We ran GGA-PBEsol on Yb-substituted m-phase Hf<sub>0.5</sub>Zr<sub>0.5</sub>O<sub>2</sub> (P21/c) with an Yb cation fraction of 12.5% and a compensating O-vacancy fraction of 3.12% (fully relaxed, single Hf<sub>14</sub>Zr<sub>14</sub>Yb<sub>4</sub>O<sub>62</sub> SQS) (remark: not checked against measurements) and found that its total energy relative to the ferroelectric orthorhombic phase (Pca21) is -34.6 meV per formula unit.
When Mo-doped t-HfO<sub>2</sub> (P42/nmc) with 12.5% of cation sites substituted and 6.25% of cation sites vacant for charge compensation (fully relaxed, single Hf<sub>26</sub>Mo<sub>4</sub>O<sub>64</sub> SQS) is calculated with r²SCAN+rVV10 (remark: this method missed its lab check; the tetragonal cell is distorted, and is tetragonal only on average), the total energy relative to the ferroelectric orthorhombic phase (Pca21) is 1.2 meV per formula unit.